Computed values

[hybrid DFT (HSE06)] Ga5N2P3 (Imm2), (100) surface, 7.1 Å slab: calculated minimum direct energy gap = 2.404 eV
[DFT (LDA)] Cu2InBSe4 (I-4), Br substituting for Se, 1/20 substitution: calculated max. energy gap near EF = 0.458 eV, calculated ε(lowest unoccupied) − ε(highest occupied) = 0.000 eV
[DFT (r2SCAN)] Ca3SiO (Imma), C substituting for O, 1/6 substitution: lattice constant a = 6.719 Å, lattice parameter b = 9.450 Å, cell parameter along the c axis = 6.688 Å, mean distance between the dopant and its 6 nearest neighbours = 2.401 Å, lattice volume change on a per-atom basis = 2.350 %
[hybrid DFT (HSE06)] MgZnSe2 (Pmc2_1), (010) surface, 7.1 Å slab: avg. NN distance rNN = 2.473 Å, film thickness (nucleus to nucleus) = 5.178 Å, min. internuclear distance = 2.452 Å
[hybrid DFT (HSE06)] YNiIn2 (Cmcm), Mn substituting for Ni, 1/8 substitution: energy of substitution = 1.12 eV
[hybrid DFT (HSE06)] TiMo4S8Se2, Re substituting for Mo (site 2 of 4) in a sheet, 1/8 substitution (remark: doubtful): work function = 5.53 eV
[hybrid DFT (HSE06)] TaVMo (Imma): calculated band gap = 0.00 eV
[optB88-vdW] VNbO4 (Pmma): largest single-site spin moment (m_max) = 1.597 μB
[mBEEF] YHI2 (R3m): harmonic mean of the directional hole effective masses = 1.630 m_e
[r2SCAN+SOC] TiNb2Ga4 (I4/mmm), neutral Ti-site vacancy, 28-atom supercell: DOS near EF (about ±0.4 eV) = 0.430 states/eV per atom
[DFT (r2SCAN)] MgAl2Se4, Ge substituting for Al in a sheet, 1/8 substitution: lattice constant a = 3.914 Å, vertical distance between the top and bottom atoms = 9.579 Å, mean distance between the dopant and its 4 nearest neighbours = 2.540 Å, relative variation of the area per atom = 1.327 %
[hybrid DFT (HSE06)] Ca4Y3ScTe8 (R-3m), neutral antisite Ca on the Te sublattice (next to 3 Ca, 1 Sc and 2 Y), 32-atom supercell: DOS near EF (about ±0.4 eV) = 0.393 states/eV per atom
[HSE06+D3] Al4InGaSe6 (Cm): calculated band gap = 2.07 eV
[HISS+SOC] CsAc2F7 (Cmmm), (100) surface, 11.6 Å slab: calculated band gap = 8.09 eV
[PET-OMat-S (machine-learned potential)] Sn6SSe5 (C2/m), (010) surface, 6.3 Å slab: specific surface energy = 0.45 J m-2
[MGGAC] W2Se3Te (Pmm2), Bi substituting for Te, 1/4 substitution: calculated max. energy gap near EF = 0.523 eV, calculated ε(lowest unoccupied) − ε(highest occupied) = 0.000 eV
[HSE12s] LaCo2Zn5 (Immm), (010) surface, 3.6 Å film (remark: doubtful): DOS near EF (about ±0.2 eV) = 0.511 states/eV per atom
[vdW-DF3-opt2] Y2RuNi (Fm-3m), (110) surface, 9.5 Å slab (remark: doubtful): DOS near EF (about ±0.2 eV) = 0.791 states/eV per atom
[DFT (r2SCAN)] tantalum pentoxide (Cmcm), neutral H interstitial defect, O-rich limit, 42-atom supercell: formation enthalpy = 0.43 eV
[DFT (LDA)] InGa3N2As2 (Pm), neutral Ga-site vacancy (site 1 of 3), 32-atom supercell: DOS near EF (about ±0.4 eV) = 0.147 states/eV per atom
[HSE06@PBE] zinc telluride, (110) surface, 8.6 Å slab: calculated minimum direct energy gap = 2.642 eV [lab value: bulk ZnTe (F-43m): band gap 2.3 eV (bulk)]
[DFT-PBEsol] Sr2Mn3As2O2 (I4/mmm), (100) surface, 7.8 Å slab: specific surface energy = 1.22 J m-2
[DFT (r2SCAN)] Y3Pd2Zn (P-3m1), neutral Y-site vacancy (next to 4 Pd and 4 Zn), 36-atom supercell: DOS near EF (about ±0.4 eV) = 0.665 states/eV per atom
[MS1] CdHg3Zn4S8 (P3m1), Ga substituting for Zn (site 2 of 4), 1/12 substitution (remark: doubtful: it includes the strain energy of another functional's geometry): energy of substitution = 1.22 eV
[SevenNet-0 (machine-learned potential)] Ca4LaB3O10 (Cm), Cl substituting for O (site 2 of 6), 1 in 20: energy of substitution = 3.49 eV
[r2SCAN+D3(BJ)-ATM] Ta4Rh (I4/m), (110) surface, 10.1 Å slab: work function = 4.04 eV
[r2SCAN+D3(BJ)] ZrSn4S7Se3 (P3m1), neutral Se-on-Sn antisite (site 1 of 4), 45-atom cell, from the pure elements: formation enthalpy = 2.68 eV
[PET-OMat-S (machine-learned potential)] NiSiP2 (P3m1): ΔEf = -0.26 eV atom⁻¹
[DFT (LDA)] MoPd5 (Cmmm), (010) surface, 11.6 Å slab: work function = 4.86 eV
[hybrid DFT (HSE06)] V4W3 (I4/mmm), (001) surface, 10.6 Å slab: calculated band gap = 0.00 eV
[hybrid DFT (HSE06)] In2GaP2As (I-4m2), (100) surface, 6.1 Å slab: specific surface energy = 0.70 J m-2
[DFT-PBEsol] W4PtCuAl10 (Fmmm), Zn substituting for Al (next to 6 Al, 1 Cu, 1 Pt and 4 W), 1/20 substitution: DOS near EF (about ±0.4 eV) = 0.397 states/eV per atom